DFT results

We ran r2SCAN+rVV10, from the optical spectrum on Be1 Ca1 Ge1 (P4/nmm) and found that its ħω_p (Drude) is 1.99 eV.